Simulation summary

[DFT (PBEsol)] HfZrCS in R3m, (11-20) surface, 6.7 Å film: N(E) within ~0.2 eV of EF = 0.476 states/eV per atom